First-principles data

[DFT-HSE06] AlN, Hf_Al–Ga_Al, charge 0, spin 1/2, about C1 symmetry, nucleus: Al with 4 N at 1.90 to 1.92 Å, 2.97 Å from the atom with the most spin (remark: the isotropic part lacks core polarization): smallest-magnitude principal value of the ²⁷Al hyperfine tensor = 0.72 MHz, principal ²⁷Al hyperfine coupling of second-largest magnitude = 0.74 MHz, aluminum-27 A-tensor principal value with the largest magnitude = 25.3 MHz
[r2SCAN+rVV10] Cu at the coincidence interface of Rh(111) with two sheets of graphene, one solute atom per 0.81 nm², matched at 13:16 surface cells, rotated by 13.9°, graphene strained by -1.6% and -1.6% (remark: not checked against measurements; an idealized interface, with no sites tried inside the graphene): solute segregation energy to the lowest-energy site from a substitutional site in bulk Rh (negative if bound) = -0.37 eV
[DFT-PBEsol] Ta3 adsorbed on single-layer 1T-SnS2, most stable structure found, including reactions with the surface (remark: the same calculation in r2SCAN+rVV10 missed its lab check; it reacts with the surface, and a lower structure may well be missing): −E_form per atom of the adsorbed cluster, relative to isolated adatoms (positive = stable) = 1.27 eV, E_f/atom, referenced to the bulk metal = -0.24 eV, Eb/n relative to isolated gas-phase atoms (positive = bound) = 9.18 eV
[DFT-r2SCAN] Ti2AlN [#194], iron diffusion by exchange with a vacancy, substituting for Al, as a complex with a vacant Al site (remark: not checked against measurements): solute–vacancy binding enthalpy at 0 K (positive when the pair is bound) = -0.01 eV
[r2SCAN on r2SCAN+rVV10 geometries] BPSG (Si28B6P4O75 model, Si:B:P = 14:3:2), reaction P=O + H2 → P(H)-OH of one molecule with one P=O bond, at a representative 1.45 Å P=O bond, attack at the P of the PO₄ unit with bonds of 1.45, 1.57, 1.57 and 1.58 Å, double-bond O linked to 1 P (remark: the same calculation in r2SCAN+rVV10 missed its lab check on reaction energies; the glass is a bond-switching model): energy of the product minus that of the free molecule plus the empty glass = 0.78 eV
[binary-encounter-Bethe (BEB) theory on G0W0 levels//ωB97X-D3(BJ)] gaseous NiCl2(OH2), name: aquadichloronickel (remark: not checked against measurements): total electron-impact ionization cross section Q_ion(12 eV) = 0.270 Å², total electron-impact ionization cross section Q_ion(15 eV) = 1.82 Å², total electron-impact ionization cross section Q_ion(20 eV) = 4.38 Å², total electron-impact ionization cross section Q_ion(30 eV) = 8.02 Å², total electron-impact ionization cross section Q_ion(50 eV) = 11.3 Å², total electron-impact ionization cross section Q_ion(70 eV) = 12.2 Å²
[HSE06 ΔSCF on r2SCAN+rVV10 geometries] (2×1)-reconstructed Si(100) surface with one Si–OH and one Si–H per dimer, all Si–OH on the same side of the row, C atom (in C12H31MoN4; bonded to 3 H and C; one of 6 alike) of reacted Mo(NtBu)2(NMe2)2 (turned into C12H31MoN4 (with H from the slab, on O)), at a coverage of 0.42/nm² (remark: not checked against measurements; the surface is metastable, as it has a lower form; other products may be lower): core-level C 1s binding-energy shift (relative to C bonded to 3 H and C in gaseous Mo(NtBu)2(NMe2)2) = -0.23 eV
[RPBE on r2SCAN geometries] Ta2AlC [#194], rhodium diffusion by exchange with a vacancy, substituting for Al, as a complex with a vacant Al site (remark: the same calculation in r2SCAN missed its lab check; diffusion in real samples may be far faster): Q with thermal equilibrium vacancies (relative to bulk Al) = 3.56 eV
[r2SCAN+rVV10] calcium- and hafnium-codoped wurtzite AlN, with 8.33% and 8.33% of cation sites occupied, respectively, Al40Ca4Hf4N48 SQS (one configuration), (0001) film strained biaxially by -2%, homogeneous +P to -P or reverse switching through the layered hexagonal structure: transition-state cell volume normalized per cation site = 20.04 Å^3, c/a (TS) = 1.497, computed E_gap (at the transition state) = 2.42 eV
[r2SCAN ΔSCF] W(110)/a-Al2O3/W(110) stack with 6.2 extra O atoms per nm², O atom (bonded to 2 Al at 1.84 to 1.88 Å and 2 W at 2.14 to 2.23 Å; 2.8 Å from the defect's centre; 1.7 Å into the amorphous Al2O3 from the electrode's outer plane) at H on O's site (1.5 Å into the amorphous Al2O3 from the electrode's outer plane) in a stack (remark: atoms' shifts narrowly missed their lab check; one small model of the interface; the stack has a lower, rebuilt form; includes a wider rearrangement of the stack; atoms move off their sites; the oxide's binding energies are probably too high): O 1s XPS peak position in binding energy (EF = 0, calibrated to one measured peak) = 531.47 eV
[r2SCAN on HSE06 geometries] diamond (C), N_C–Al_C, charge -1, spin 1/2, about Cs symmetry, nucleus: C with 3 C at 1.49 to 1.50 Å, with the most spin (remark: in a test radical the isotropic part was over 25% off the all-electron value): isotropic ¹³C hyperfine coupling constant = 224 MHz, b(¹³C) (where A∥ = a + 2b) = 64.9 MHz
[DFT-HSE06] β-Si3N4, Ir_i defect, charge +1, spin 1, about S6 symmetry, nucleus: N with 3 Si at 1.73 to 1.74 Å, 3.29 Å from the atom with the most spin, mean of 6 alike: ¹⁴N A-tensor eigenvalue of smallest magnitude = -0.20 MHz, nitrogen-14 hyperfine interaction tensor eigenvalue with the middle absolute value = -0.47 MHz, ¹⁴N hyperfine A-tensor eigenvalue with the largest absolute value = -0.51 MHz, core contribution to A_iso(¹⁴N) = 0.03 MHz
[PBE0-D3(BJ) on r2SCAN+rVV10 geometries] a-Al2SiO5, reaction Al-O + NH3 → Al-NH2 + H-O of one molecule with one Al-O bond, one scissile bond of 1.7 Å selected for a low-lying transition state, with 4 O around the target Al and 2 Al around the leaving O, whose other bond is at 126° to it (remark: the same calculation in r2SCAN+rVV10 missed its lab check on reaction energies; a learned potential made the glass; other bonds change too; the search is unsure in glasses with a metal; the attacked bond doesn't fully break): energy of the product minus that of the free molecule plus the empty glass = -0.98 eV
[DFT-HSE06] alpha-quartz SiO2 [P3221], N on O's site next to S on O's site, charge 0, spin 1/2, about C1 symmetry, nucleus: N with 2 Si at 1.68 to 1.69 Å, part of the defect and with the most spin: ¹⁴N Fermi contact hyperfine constant = 22.1 MHz, ¹⁴N anisotropic hyperfine constant b (A∥ = a + 2b) = 35.9 MHz, ¹⁴N NQCC = 4.93 MHz, EFG asymmetry parameter η = 0.57, spin density integrated over the atom's Voronoi cell = 0.756 electrons, PAW-sphere s spin population of the atom = 0.017 electrons
[r2SCAN molecular dynamics] InGaZnO4, O knock-on, layered, Ga/Zn-ordered structure, axes b < a < c, bonded to 2 Ga and 2 Zn, 182-atom cell at 0 K, kicked about 3° off [-100], 58° from pointing at a bonded neighbour, on a line that passes 0.5 Å from the Ga atom 3.9 Å ahead (remark: may be off, as a trajectory didn't conserve energy well): largest single-atom E_kin excluding the struck atom, following a recoil of 22.6 eV = 4.2 eV, largest single-atom E_kin excluding the struck atom, following a recoil of 24.8 eV = 5.1 eV
[DD-PBE0 on HSE06 geometries] h-BN [P63/mmc], Mg on B's site next to Mg on B's site, at the measured lattice, charge -1, spin 1/2, about C1 symmetry (remark: this charge is never the stable one): total spin population on the B atoms = 0.01 electrons, total spin population on the Mg atoms = 0.01 electrons, total spin population on the N atoms = 0.98 electrons
[RPBE on r2SCAN+rVV10 geometries] orthorhombic (Pca2_1) HfO2(001) ferroelectric capacitor with W(110) electrodes at zero bias, 8 cation planes thick, bcc W strained to fit the film, abrupt single-domain model, polarization counted from cubic fluorite, with 1/2 O added for each outermost cation at its top interface, polarized toward the top interface (remark: not checked against measurements; includes any change in the interface's reconstruction): relative formation energy ΔEf (stoichiometric interface as zero, O2 reservoir at 0 K, uncorrected) = -3.40 eV per O added
[ωB97M-V//ωB97X-D3(BJ)] gas-phase dissociation AlCl2(SMe)⁺ → AlCl2 + SMe⁺ (rearranged) (remark: not checked against measurements): ΔE_diss(0 K) = 2.37 eV
[PBE0-D3(BJ)/SMD//B3LYP-D4] Ge-Si bond breaking by HF2⁻(aq) in SiGe modeled as a GeH2(SiH3)-SiH3 cluster, etchant at 1 mol/L, no additional explicit waters, direct adduct-free path (remark: this method missed its lab check; with so few waters the separated reactants lie too high, so the etchant seems too reactive): ΔGRC relative to isolated reactants (T = 25 °C) = 30.0 kJ/mol, Gibbs energy of the transition state relative to the separated reactants (2 Ge-F bonds form, Ge-Si breaks and H transfer, 25 °C) = 146.2 kJ/mol, Gibbs free energy of the product complex relative to the separated reactants at 25 °C = 41.9 kJ/mol
[r2SCAN+rVV10 with PBEsol's Born charges and ε∞] perovskite-type SrHfO3 co-doped on the Sr sublattice with 1 Bi and 1 Na per 8 formula units, most favorable arrangement found, cell and ions relaxed, space group P1, pseudo-cubic axes with a ≤ b ≤ c, monodomain fixed-strain response at 0 K (remark: not checked against measurements; functionals give different space groups; the cell is polar, so this may be a frozen ferroelectric's response): dielectric constant along c between fields of ±1 MV/cm = 42.4, change in c-axis polarization on applying 1 MV/cm along c with the stiffer polarity = 2.96 μC/cm², capacitive energy density on charging to 1 MV/cm along +c or −c, whichever is dielectrically stiffer = 1.46 J/cm³
[harmonic transition-state theory on rev-vdW-DF2] decomposition of surface-bound NH3 to surface-bound NH2 and H on Ru(0001) with 2.9 coadsorbed CH2CHCH2 per nm², 1.02 nm² surface supercell (remark: this method missed its lab check on clean surfaces' barriers): log10 of the forward rate constant in s⁻¹ at 200 °C = 5.7, log10 of the forward rate constant in s⁻¹ at 300 °C = 7.1, log10 of the forward rate constant in s⁻¹ at 400 °C = 8.1, log10 of the reverse reaction rate per site in s⁻¹ at unit coverages and 300 °C = 1.5
[rev-vdW-DF2//r2SCAN+rVV10] initially bare ZrN(100), after adsorbing 14.3 Cl per nm², removal of one surface atom as ZrCl4(g), 0.84 nm² cell (remark: not checked against measurements; a rebuilt layer, which a real surface needn't reach; an upper bound; its electronic state is in doubt; the slab may be too thin; this coverage is unstable against its neighbours, or a lower structure was missed): E_rem, lowest value among the sites found, any ligands sourced from the surface = 1.54 eV
[RPBE on r2SCAN geometries] W2C [#162], interstitial manganese (Mn_i) diffusion: magnetic moment of Mn at the transition state = 1.31 μB
[HISS] substitutional F at the O site in a-InGaZnO with In:Ga:Zn = 4:2:3 (remark: a learned potential made the glass; not checked against measurements; some of the neutral vacancies are shallow in r2SCAN, and may ionise in a larger cell): standard deviation over sites of the Fermi level, counted upwards from the conduction band minimum, at which the ion takes two electrons and parts into a neutral O vacancy and a distant ion (charge +1) = 0.16 eV
[DFT-r2SCAN] polar o-Hf0.5Zr0.5O2 co-doped on the cation sublattice with Ba (6.25%) and Ta (12.5%), zero stress, single Hf13Zr13Ta4Ba2O64 SQS, homogeneous polarization switching via Pbcm, O ions crossing the cation planes (remark: not checked against measurements): switching barrier Eb = 96.8 meV per formula unit, relative energy of the reversed state (initial state = 0, dopants not redistributed) = 2.9 meV per formula unit, spontaneous polarization Ps (half the switched charge along c) = 66.4 μC/cm²
[r2SCAN+rVV10] a parallel bilayer of CaI2 in AbC AbC stacking, sites lettered from the bottom, anions in capitals (remark: not checked against measurements): valence band maximum at the Γ point with respect to the top-surface vacuum level = -7.004 eV, projected weight of the highest-energy valence band state on layer 1 from the bottom = 50 %, projected weight of the highest-energy valence band state on layer 2 from the bottom = 50 %, EC(M) − E_vac,top = -2.766 eV, share of the CBM partial charge density in layer 1 from the bottom = 50 %, share of the CBM partial charge density in layer 2 from the bottom = 50 %
[LDA on r2SCAN+rVV10 geometries] a shorted capacitor of wurtzite Al0.67Sc0.33N (0001) between Pt(111) electrodes, 8 cation planes thick, ordered alloy with zigzag chains of the rarer cation, fcc Pt strained to fit the film, abrupt single-domain model, polarized from bottom to top, with one added H atom in the layer of cation plane 4 from the bottom, one per 55 Å², neutral cell (remark: not checked against measurements): ΔEf(added H), H2 reference at 0 K, uncorrected = 0.30 eV
[optB88-vdW//rev-vdW-DF2] dissociation of adsorbed cyclo[CCHCH2CHCHCHCHCH] into cyclo[CCCH2CHCHCHCHCH]* and H* on Rh(100) (remark: the same calculation in rev-vdW-DF2 missed its lab check): activation energy from the adsorbed reactant = 0.53 eV
[DFT-r2SCAN] RuO2 [P42/mnm], cleavage on the (001) plane, rutile-type structure, cut between atomic planes 1.55 Å apart, with Ru and O outermost on both sides (remark: alternating moments, which are left out, would lower it): rigid-body separation energy E_sep at a crack opening of 1.05 Å = 3.734 J m-2, rigid-body separation energy E_sep at a crack opening of 1.4 Å = 4.387 J m-2, rigid-body separation energy E_sep at a crack opening of 1.9 Å = 4.857 J m-2, rigid-body separation energy E_sep at a crack opening of 2.6 Å = 5.112 J m-2, rigid-body separation energy E_sep at a crack opening of 3.6 Å = 5.211 J m-2, ideal work of separation (rigid, fully separated) = 5.233 J m-2
[ωB97X-D3(BJ)] the gas-phase oxidative addition Mo(CH2CHCHCH2)2 + HI → MoH(CH2CHCHCH2)2I: Mo Hirshfeld charge (first reactant) = 0.45 e, r(I-H) for the reacting bond of reactant 2 = 1.61 Å, Mayer bond order of the reacting I-H bond in the second reactant = 0.99, q_Hirshfeld(I) in reactant 2 = -0.06 e
[r2SCAN+rVV10 with HSE06 band edges] Ge4Se3S [P-1], interstitial Mo, an ordered alloy (remark: a lower state may be missing): zero-phonon line for electron capture in charge state +2 = 0.74 eV
[DFT-r2SCAN] GaN, Ge_Ga–Cd_Ga, lowest-energy structure taken separately for each charge (remark: not checked against measurements): relaxation volume ΔV_rel of the 0 charge state = 7.3 Å^3, strain derivative of the formation energy in charge state 0 under tensile biaxial strain in the (001) plane = -144 meV/%, strain sensitivity of the defect formation energy under [100] uniaxial tensile stress, signed minimum over orientations (q = 0) = -57 meV/%, strain derivative of the defect formation energy for uniaxial stress along [100] (tensile strain positive), charge state 0, maximum over defect orientations = -43 meV/%